According to r2SCAN, with independent particles, monoclinic O6 Ru1 Sr3 (space group P21/c, #14) has an extinction coefficient k of the film at 248 nm of 0.07 and an optical constant n of the film at a wavelength of 248 nm of 2.23. At the r2SCAN with the gap of HSE06, with independent particles level, rhombohedral Bi2 Co1 Fe1 O6 (space group R3, #146) shows an extinction coefficient k of the film at 248 nm of 1.05 and an optical constant n of the film at a wavelength of 248 nm of 2.84. According to r2SCAN, with independent particles, orthorhombic Ga6 Sc5 Zr5 (space group Amm2, #38) has an extinction coefficient k of the film at 248 nm of 1.74 and an optical constant n of the film at a wavelength of 248 nm of 2.26. According to r2SCAN with the gap of HSE06, with independent particles, monoclinic Cu2 Ni1 O4 Sn1 (space group P2/m, #10) has an extinction coefficient k of the film at 248 nm of 1.40 and an optical constant n of the film at a wavelength of 248 nm of 2.69. According to r2SCAN with the gap of HSE06, with independent particles, tetragonal cadmium manganite (space group I41/amd, #141) has an extinction coefficient k of the film at 248 nm of 0.46 and an optical constant n of the film at a wavelength of 248 nm of 2.61. At the r2SCAN+U with the gap of HSE06, with independent particles level, trirutile-type nickel antimonate shows an extinction coefficient k of the film at 248 nm of 0.33 and an optical constant n of the film at a wavelength of 248 nm of 2.33. According to r2SCAN+rVV10, with independent particles, orthorhombic C4 Cr1 Sc3 (space group Immm, #71) has an extinction coefficient k of the film at 248 nm of 1.85 and an optical constant n of the film at a wavelength of 248 nm of 2.37. At the r2SCAN, with independent particles level, bcc vanadium shows an extinction coefficient k of the film at 248 nm of 3.68 and an optical constant n of the film at a wavelength of 248 nm of 1.03. According to r2SCAN, with independent particles, monoclinic Co7 Fe3 (space group C2/m, #12) has an extinction coefficient k of the film at 248 nm of 2.42 and an optical constant n of the film at a wavelength of 248 nm of 0.95. According to r2SCAN, with independent particles, orthorhombic B2 Ca1 Rh2 (space group Fddd, #70) has an extinction coefficient k of the film at 248 nm of 1.63 and an optical constant n of the film at a wavelength of 248 nm of 1.76. According to r2SCAN, with independent particles, tetragonal Ag4 Hg1 (space group I4/m, #87) has an extinction coefficient k of the film at 248 nm of 1.56 and an optical constant n of the film at a wavelength of 248 nm of 1.15. At the r2SCAN, with independent particles level, monoclinic Hf4 N1 O1 (space group P21/c, #14) shows an extinction coefficient k of the film at 248 nm of 1.83 and an optical constant n of the film at a wavelength of 248 nm of 2.12. According to r2SCAN, with independent particles, tetragonal Ac1 In5 (space group P4/mmm, #123) has an extinction coefficient k of the film at 248 nm of 2.32 and an optical constant n of the film at a wavelength of 248 nm of 0.69. According to r2SCAN with the gap of HSE06, with independent particles, tetragonal Cu2 Mg1 Sn1 Te4 (space group I-42m, #121) has an extinction coefficient k of the film at 248 nm of 1.87 and an optical constant n of the film at a wavelength of 248 nm of 2.50. At the r2SCAN with the gap of HSE06, with independent particles level, rhombohedral F6 Ni1 Os1 (space group R-3, #148) shows an extinction coefficient k of the film at 248 nm of 0.60 and an optical constant n of the film at a wavelength of 248 nm of 1.71. According to r2SCAN, with independent particles, hexagonal Pd5 Sr4 Zn3 (space group P-6m2, #187) has an extinction coefficient k of the film at 248 nm of 1.65 and an optical constant n of the film at a wavelength of 248 nm of 1.00. At the r2SCAN, with independent particles level, orthorhombic O1 Sc2 Sn1 (space group Pnma, #62) shows an extinction coefficient k of the film at 248 nm of 1.93 and an optical constant n of the film at a wavelength of 248 nm of 1.71. According to r2SCAN+U with the gap of HSE06, with independent particles, orthorhombic O4 Ti2 V1 (space group Fdd2, #43) has an extinction coefficient k of the film at 248 nm of 0.52 and an optical constant n of the film at a wavelength of 248 nm of 2.18. At the r2SCAN with the gap of HSE06, with independent particles level, monoclinic Li1 O2 Ru1 (space group C2/m, #12) shows an extinction coefficient k of the film at 248 nm of 0.34 and an optical constant n of the film at a wavelength of 248 nm of 2.13. According to r2SCAN, with independent particles, Ni2TaAl (space group Fm-3m) has an extinction coefficient k of the film at 248 nm of 2.98 and an optical constant n of the film at a wavelength of 248 nm of 1.75. According to r2SCAN with the gap of HSE06, with independent particles, Sr2Ru3O8 (space group C2/m) has an extinction coefficient k of the film at 248 nm of 0.79 and an optical constant n of the film at a wavelength of 248 nm of 2.51. At the r2SCAN, with independent particles level, B20 iron germanide (space group P213, #198) shows an extinction coefficient k of the film at 248 nm of 2.78 and an optical constant n of the film at a wavelength of 248 nm of 2.65. According to r2SCAN+U with the gap of HSE06, with independent particles, monoclinic O9 Ti3 V2 (space group C2/c, #15) has an extinction coefficient k of the film at 248 nm of 0.65 and an optical constant n of the film at a wavelength of 248 nm of 3.14. At the r2SCAN+rVV10 with the gap of HSE06, with independent particles level, dugganite-type Pb3Zn3V2TeO14 shows an extinction coefficient k of the film at 248 nm of 0.42 and an optical constant n of the film at a wavelength of 248 nm of 2.78.